Computed values

a mean-field microkinetic model on r2SCAN+rVV10//rev-vdW-DF2 (worse than guessing on published processes) run on thermal ALD of Ir on Ir(211) using CpIr(COD) and H2O, doses: 10 Pa for 2 s then 100 Pa for 10 s, with 5 s purges, cod: 1,5-cyclooctadiene (remark: this model missed its lab check; every site acts as a step edge in the model; the model has no sink for the precursor's carbon, so any that stays limits growth; self-limited growth) finished: net Ir deposition per ALD cycle at 300 °C = 1.5 atoms/nm², net Ir deposition per ALD cycle at 400 °C = 1.6 atoms/nm²
a mean-field microkinetic model on rev-vdW-DF2 (worse than guessing on published processes) run on thermal IrSi ALD on IrSi(011) (Si termination, b < a < c) with IrH(PF3)4 precursor followed by SiH2I2 co-reactant, doses: 10 Pa for 2 s then 100 Pa for 10 s, with 5 s purges (remark: this model missed its lab check; growth from the precursor alone may be false; saturation is unsure, as dense layers rebuild the surface; no growth of IrSi; that may be false, as this functional puts deposition too far uphill; not yet steady) finished: net Ir deposition per ALD cycle at 300 °C = 0.0089 atoms/nm², net Si deposition per ALD cycle at 300 °C = 0.015 atoms/nm²